Computed values

Calculations on Pd_Si in Si (charge -1, spin 1/2, about C1 symmetry, nucleus: Si with 4 Si at 2.34 to 2.36 Å, 3.85 Å from the atom with the most spin) with r2SCAN on HSE06 geometries (remark: not the lowest state that a search found; the ground state is unsure) yield a Voronoi spin population of the atom of 0.036 electrons.